{"formula": "polar orthorhombic (Pca21) Hf0.5Zr0.5O2 with Al on 12.5% of the cation sites, Ti on 6.25% of the cation sites and compensating vacancies on 3.12% of the O sites", "case": "stress-free, one quasi-random Hf13Zr13Al4Ti2O62 cell, single domain, axis 1 the long one and 3 along the polarization as counted from fluorite", "xc": "r²SCAN+rVV10", "remark": "not checked against measurements; a more distorted form of the stress-free polar phase is lower", "piezoelectric constant d33,f of a clamped film (along c) [pm/V]": -6.66}
{"formula": "reaction 1/2 [RuCl4]2(g) + 2 [AlH(CH3)2]2(g) → Ru(s) + 4 Al(CH3)2Cl(g) + 2 H2(g)", "xc": "r²SCAN+rVV10//rev-vdW-DF2", "remark": "this method missed its lab check, putting depositions too far uphill", "electronic reaction energy [eV]": -4.67, "reaction free energy with each gas at 1 bar (200 °C) [eV]": -7.36, "reaction free energy with each gas at 1 bar (300 °C) [eV]": -7.88, "reaction free energy with each gas at 1 bar (400 °C) [eV]": -8.40}
{"formula": "S substituting for Ni at the coincidence interface of Si-terminated NiSi2(111) with Ti-terminated TiN(111)", "case": "one solute atom per 0.88 nm², with TiN strained -2.8% and -2.8% to fit a 7:12 surface-cell match at 10.9° rotation", "xc": "r²SCAN", "remark": "not checked against measurements; an idealized interface, with no sites tried inside the TiN; the conductor would break within itself first", "free-surface segregation energy from a substitutional site in bulk NiSi2 (negative if bound) (solute on the NiSi2 fracture surface) [eV]": -3.72}
{"formula": "HF-induced Si–C bond rupture in Si(OH)3-CH2SiH3 (a molecular model of SiC or SiCO) in aqueous media", "case": "1 further explicit water, etchant at 1 mol/L, dissociative path", "xc": "ωB97M-V/SMD//B3LYP-D4", "remark": "this method missed its lab check", "electronic energy of the reactant complex relative to the separated reactants [kJ/mol]": -26.2, "electronic energy of the first transition state relative to the separated reactants (Si-C breaks and 2 H transfers) [kJ/mol]": 116.1, "electronic energy of the intermediate relative to the separated reactants (with the bond broken and nothing in its place) [kJ/mol]": 84.2, "electronic energy of the second transition state relative to the separated reactants (Si-F forms and 2 H transfers) [kJ/mol]": 107.1, "electronic energy of the product complex relative to the separated reactants [kJ/mol]": -124.8}
{"formula": "one Re atom on free-standing monolayer graphene with three missing atoms forming a trivacancy", "case": "at its adsorption site", "xc": "r²SCAN+rVV10", "Bader charge of Re [e]": 1.37, "Hirshfeld moment of Re [μB]": 1.31, "net spin moment [μB]": 1, "shortest Re-C distance [Å]": 2.03}
{"formula": "aqueous ionization of [ZnF(H2O)5]⁺ to [ZnF(OH)(H2O)3] and H⁺ accompanied by H2O loss", "xc": "LC-ωPBE-D3(BJ)/SMD//B3LYP-D4 with no outer waters and a literature proton hydration energy", "remark": "the same calculation in ωB97M-V/SMD missed its lab check; the method's mean absolute error on like measurements is 4.1 log units", "pKa at 25 °C": 9.2}
{"formula": "Mo(NH3)(OH)* → Mo(NH2)(OH)* + H* on the Mo/N-terminated β-Mo2N(001) surface", "xc": "rev-vdW-DF2", "N-H distance in the transition state (breaking bond) [Å]": 1.33, "magnitude of the transition state's imaginary frequency (rigid slab) [cm-1]": 1117, "net Bader charge on the adsorbate in the transition state [e]": -0.34, "zero-point correction to the forward barrier [eV]": -0.17}
{"formula": "gas-phase reaction Rh(acac)(cod) → Rh(CH3)(cod) + CH3C(O)CHCO", "case": "acac: acetylacetonate, cod: 1,5-cyclooctadiene", "xc": "r²SCAN+rVV10//PBE0-D3(BJ)", "remark": "the same calculation in ωB97M-V missed its lab check on main-group barriers; the saddle lies below the separated products; a bond opens before this saddle, over an unknown barrier", "activation enthalpy at 298 K (one step) [kJ/mol]": 156.3}
{"formula": "clean Si(100)-p(2×2) with buckled dimers", "case": "surface Si atom (bonded to 3 Si, and to N of the adsorbate; 0.2 Å below the adsorbate-free surface's top heavy atom) beside reacted SiMe3(NHSiMe3) (split into C3H9Si (on Si) and C3H10NSi (on Si)), surface coverage 0.85 nm⁻²", "xc": "PBEsol ΔSCF on r²SCAN+rVV10 geometries", "remark": "its lab check passed, but had no case like this; other products may be lower", "core-level Si 2p3/2 binding energy (from the vacuum level of the adsorbate-free surface, calibrated to one measured line) [eV]": 104.77, "core-level Si 2p3/2 binding-energy shift (relative to the substrate's own line) [eV]": 0.43}
{"formula": "amorphous oxide with a metal composition of In:Ga:Zn = 10:1:1", "case": "O atom (bonded to 4 In; 2.75 Å from the defect) at interstitial H (charge +1; as a hydroxyl; nearest metals Ga at 2.4 Å, In at 2.6 Å, In at 2.9 Å, In at 3.1 Å and In at 3.3 Å)", "xc": "r²SCAN", "remark": "not checked against measurements; a learned potential made the glass; includes a lasting rearrangement of the glass; without the cell's charged background, about 0.2 eV higher per unit of positive charge; with the core hole its sign may differ", "initial-state O 1s binding-energy shift (relative to its element's mean in the defect-free film) [eV]": 0.60, "initial-state O 1s binding-energy shift (relative to the same atom without the defect) [eV]": 0.10}
{"formula": "hydroxylated α-Al2O3(0001) slab bearing 15.3 bridging OH per square nanometer of surface", "case": "band of the Al-O stretch of OH bonded to two Al and Hf (mixed with the motion of the slab's own bonds; skeletal bend at Al bonded to six O; one mode per cell) at the reacting site before the step O-HfCl3* + H2O → O-HfCl2(OH)* + HCl (earlier: HfCl4 binds at O-H and loses Cl as HCl), in-plane cell area of 1.4 nm²", "xc": "GGA-PBEsol", "remark": "such values missed their lab check in r2SCAN+rVV10; less sure, as it couples to atoms that were held", "harmonic wavenumber [cm-1]": 612}
{"formula": "aqueous cleavage of the Sn-O bond of Sn(OH)3-OIn(OH)2(H2O) (a cluster model of an oxide of In, Ga, Zn or Sn, such as IGZO or ITO) by HCl", "case": "extra explicit H2O: 3, etchant: 1 mol/L, preassociated, pathway: metal binds incoming ligand first", "xc": "LC-ωPBE-D3(BJ)/SMD//B3LYP-D4", "remark": "this method missed its lab check; includes the metal's uptake of water; the metal may hold too few waters; forms with a further bridge, which can be much lower, were left out", "Gibbs energy of the reactant complex relative to the separated reactants (25 °C) [kJ/mol]": -118.2, "Gibbs energy of the first transition state relative to the separated reactants (Sn-Cl forms, 25 °C) [kJ/mol]": -98.7, "Gibbs energy of the intermediate relative to the separated reactants (with the bond whole and a new group other than water on the metal, 25 °C) [kJ/mol]": -137.3, "Gibbs energy of the second transition state relative to the separated reactants (Sn-O breaks, 25 °C) [kJ/mol]": -74.7, "Gibbs energy of the product complex relative to the separated reactants (25 °C) [kJ/mol]": -92.1}
{"formula": "NH adsorbate layer on the Al-terminated (110) surface of γ-TiAl", "case": "in-plane cell area 1.37 nm²", "xc": "rev-vdW-DF2", "work function (8.8 per nm²) [eV]": 2.85}
{"formula": "gas-phase reaction HfCl3(NHEt) → HfCl3(NH2) + C2H4", "xc": "r²SCAN-D4//PBE0-D3(BJ)", "remark": "not checked against measurements", "reaction enthalpy at 298 K [kJ/mol]": 77.9}
{"formula": "ZnTe", "sg": "F-43m", "case": "interstitial Cr", "xc": "r²SCAN+rVV10 with HSE06 band edges", "remark": "a lower state may be missing; the guest may have taken a host atom's site", "lowest stable charge [e]": 0.00}
{"formula": "clean monoclinic HfO2(-111) slab", "case": "O atom (in ClMoO2; bonded to Mo, and to Hf of the surface; O-Mo 1.72 Å, O-surface Hf 2.29 Å) of the adsorbed product of the step MoO2Cl2 → MoO2Cl* + Cl*, surface coverage 0.76 nm⁻²", "xc": "HSE06 ΔSCF on r²SCAN+rVV10 geometries", "remark": "not checked against measurements; the product may have lower forms", "core-level O 1s binding-energy shift (relative to O bonded to Mo in gaseous MoO2Cl2) [eV]": -1.39}
{"formula": "B-substituted 3C-SiC (F-43m) at a doping level of 3.0×10²¹ atoms/cm³ (6.25% of C lattice positions)", "case": "periodic dopants in charge state q = 0, undoped lattice parameters from r2SCAN, w/o SOC", "xc": "TASK on r²SCAN geometries", "remark": "not checked against measurements; the mass is rough, as the band is strongly mixed", "band velocity relative to the undoped band's (corrected for the array's band folding, at the Fermi surface)": 1.01}
{"formula": "amorphous HfO2 film on amorphous InGaZnO4", "case": "O atom (bonded to 3 Hf at 1.99 to 2.04 Å; 5.8 Å into the amorphous HfO2 from the interface) in a stack", "xc": "r²SCAN ΔSCF on HSE06 geometries", "remark": "atoms' shifts narrowly missed their lab check; one small model of the interface; the band offset between the layers probably has the wrong sign", "core-level O 1s binding-energy shift (relative to the mean line inside the amorphous InGaZnO4) [eV]": -0.51}
{"formula": "amorphous indium gallium oxide (1:2 In:Ga) with one O replaced by F", "case": "O site, originally CN = 3 with r(O–Ga) = 1.86, 1.87, 2.06 Å", "xc": "HSE06", "remark": "a learned potential made the glass; not checked against measurements; one site in one model", "reaction energy of filling the O vacancy (negative if favourable) (from ½F2, charge 0 when empty and +1 when filled, Fermi level at the conduction band minimum) [eV]": -4.54, "reaction energy of filling the O vacancy (negative if favourable) (from ½F2, charge +2 when empty and +1 when filled, Fermi level at the conduction band minimum) [eV]": -4.22}
{"formula": "InGaZnO4 (amorphous, low density, 4.75 g/cm³)", "case": "Zn atom (bonded to 4 O; 3.24 Å from the defect) at interstitial H (charge -1; as a hydroxyl; nearest metals Zn at 2.5 Å, Zn at 2.5 Å, Zn at 3.2 Å, Ga at 3.6 Å and In at 3.6 Å)", "xc": "LAK on r²SCAN geometries", "remark": "such values missed their lab check; a learned potential made the glass; metals trap two of the electrons, and in HSE06 such forms are almost never as stable as charge +1", "quadrupole coupling C_Q of ⁶⁷Zn [MHz]": 23.9}
{"formula": "Nb(CH3NCH2) adsorbed on Si-terminated NbSi2(10-12)", "xc": "rev-vdW-DF2", "net Bader charge on the adsorbate [e]": 0.09, "work function change on adsorption (one adsorbate per 1.53 nm²) [eV]": -0.55, "highest harmonic wavenumber of the adsorbate [cm-1]": 2989}
{"formula": "β-Si3N4", "sg": "P63/m, hexagonal", "case": "oxygen interstitial, N↑ − N↓ equivalent to 1 μB at q = -1 and 0 μB at q = -2", "xc": "HISS", "remark": "one charge is never the lowest (negative U); the carrier changes its orbital on the way; one vibration describes it poorly; from an extrapolated curve; such barriers missed their lab check, and real ones can be far lower", "classical capture barrier from the configuration-coordinate curves (hole capture at charge -2) [eV]": 0.01}
{"formula": "HF2⁻-induced splitting of Ge(SiH3)(OH)2-SiH3 (SiGe model cluster) at its Ge–Si bond under aqueous conditions", "case": "associative pathway, 3 additional explicit waters, etchant concentration 1 mol/L", "xc": "ωB97M-V/SMD//B3LYP-D4", "remark": "this method missed its lab check; ωB97M-V's barriers for Ge and SiGe are far above those from measured etch rates", "Gibbs energy barrier at 25 °C (largest rise from the reactants or any minimum reached first) [kJ/mol]": 131.7, "log10 of the Eyring rate per bond in s⁻¹ (25 °C, 1 mol/L of etchant)": -10.3, "log10 of the second-order Eyring rate constant per bond in L mol⁻¹ s⁻¹ (25 °C, dilute limit)": -10.3}
{"formula": "TaN", "sg": "P-6m2, hexagonal", "case": "diffusion of interstitial silver", "xc": "optB86b-vdW on r²SCAN geometries", "remark": "not checked against measurements; a lower, disordered structure isn't counted", "migration barrier (within the (001) plane) [eV]": 1.83, "upper bound on the migration barrier (in all three dimensions) [eV]": 3.99, "solution energy at the highest saddle (against bulk Ag) [eV]": 15.81, "energy of the true interstitial above the lowest form, where it takes a host atom's site [eV]": 0.44, "migration barrier as a true interstitial, never resting on a host atom's site [eV]": 2.58}
{"formula": "gas-phase dissociation ZrF4(NHMe2)⁻ → ZrF3(NHMe2)⁻ + F", "xc": "ωB97M-V//ωB97X-D3(BJ)", "remark": "not checked against measurements; the ion is at best metastable; a dipole-bound anion wouldn't show in this basis", "dissociation energy at 0 K [eV]": 6.29}
{"formula": "AlAs", "sg": "F-43m", "case": "antiphase boundary on (110), after sliding sideways from the ideal structure, under 3% compressive strain along the plane's normal, counting the work against that constant stress, repeated every 30 Å", "xc": "HSE06 on r²SCAN geometries", "remark": "not checked against measurements", "computed band gap narrowing [eV]": 0.503, "valence band edge relative to the perfect crystal's [eV]": 0.428, "conduction band edge relative to the perfect crystal's [eV]": -0.075, "computed band gap without the fault [eV]": 1.832}
{"formula": "gas-phase reaction PdCp(allyl) + H2O → PdCp(OH) + propene", "xc": "transition-state theory on CCSD(T)//PBE0-D3(BJ)", "remark": "not checked against measurements; the saddle lies below the separated products; a ground state's spin is unsure; the products need a change of spin; the barrier from the reactants' complex may be much higher", "log10 of the rate per molecule in s⁻¹ under 100 Pa of the co-reactant (200 °C)": -10.5, "log10 of the rate per molecule in s⁻¹ under 100 Pa of the co-reactant (300 °C)": -8.3, "log10 of the rate per molecule in s⁻¹ under 100 Pa of the co-reactant (400 °C)": -6.7}
{"formula": "gas-phase dissociation TeHEt⁺ → TeH⁺ + C2H5", "xc": "ωB97M-V//ωB97X-D3(BJ)", "remark": "not checked against measurements", "dissociation energy at 0 K [eV]": 2.95}
{"formula": "Ga_In defect in a free-standing InSe monolayer", "xc": "dielectric-dependent range-separated hybrid r²SCAN", "remark": "the defect holds the carrier little better than the perfect sheet does; such values missed their lab check", "transition level above valence band (+2/+1) [eV]": -0.18, "transition level below conduction band (+2/+1) [eV]": 3.36, "transition level relative to the vacuum level (+2/+1) [eV]": -7.12, "transition level above valence band (+1/0) [eV]": 0.24, "transition level below conduction band (+1/0) [eV]": 2.93, "transition level relative to the vacuum level (+1/0) [eV]": -6.70}
{"formula": "O3/MgO(100) adsorption system with a bare substrate", "case": "undissociated, 0.71 molecules/nm²", "xc": "rev-vdW-DF2//r²SCAN+rVV10", "remark": "the gap nearly closes, so it's sensitive to the cell and method", "adsorption energy (negative if bound) [eV]": -0.84}
{"formula": "the reaction CH2CCHCCH* → CHCCHCCH* + H* on Mo(110)", "xc": "harmonic transition-state theory on optB88-vdW//rev-vdW-DF2", "remark": "the same calculation in rev-vdW-DF2 missed its lab check on barriers", "log10 of the forward rate constant in s⁻¹ (200 °C)": 11.2, "log10 of the forward rate constant in s⁻¹ (300 °C)": 11.6, "log10 of the forward rate constant in s⁻¹ (400 °C)": 11.9, "log10 of the backward rate constant in s⁻¹ (300 °C, per site at unit coverages)": 4.9, "log10 of the reaction probability per collision from the gas (300 °C)": 0.0}
{"formula": "amorphous oxide with a metal composition of In:Ga:Zn = 1:1:4", "case": "O atom (bonded to 1 Ga and 3 Zn; 2.84 Å from the defect) at an O vacancy (charge 0; the missing O was bonded to 1 In and 3 Zn; nearest metals Zn at 1.5 Å, Zn at 1.7 Å, Zn at 1.8 Å, In at 2.3 Å and Zn at 3.3 Å)", "xc": "LAK on r²SCAN geometries", "remark": "such values missed their lab check; a learned potential made the glass", "quadrupole coupling C_Q of ¹⁷O [MHz]": -2.71}